Simulation summary

Within DFT (r2SCAN), a Zn atom (bonded to 3 O and 1 H; to 4 O without the defect; 1.95 Å from the defect) at an O vacancy holding two H (charge +2; as one H on metal and a hydroxyl; the missing O was bonded to 2 Ga and 1 Zn; nearest metals Ga at 1.8 Å, Zn at 2.2 Å, Ga at 2.9 Å, Zn at 3.1 Å and Ga at 3.2 Å) in amorphous gallium zinc oxide with an atomic Ga:Zn ratio of 1:1 (remark: not checked against measurements; a learned potential made the glass; without the cell's charged background, about 0.2 eV higher per unit of positive charge; with the core hole its sign may differ) is found to have an initial-state Zn 1s binding-energy shift (relative to its element's mean in the defect-free film) of 0.92 eV and an initial-state Zn 1s binding-energy shift (relative to the same atom without the defect) of 0.74 eV. A Zn atom (bonded to 4 O; to 5 O without the defect; 2.62 Å from the defect) at an O vacancy with one H 2.1 Å away (charge -1; as H on metal; the missing O was bonded to 2 In and 2 Zn; the metals nearest to the vacant site are In at 1.4 Å, Zn at 2.2 Å, Zn at 2.6 Å, Zn at 2.7 Å and In at 2.7 Å) in amorphous InGaZnO_x (In/Ga/Zn molar ratio 5/1/6) was studied in DFT (r2SCAN) (remark: not checked against measurements; a learned potential made the glass; the structure isn't a minimum in HSE06; it may ionize in a larger cell; metals trap two of the electrons, and in HSE06 such forms are almost never as stable as charge +1; without the cell's charged background, about 0.2 eV higher per unit of positive charge; with the core hole its sign may differ), where its initial-state Zn 1s binding-energy shift (relative to its element's mean in the defect-free film) equals 0.35 eV and its initial-state Zn 1s binding-energy shift (relative to the same atom without the defect) equals 0.25 eV.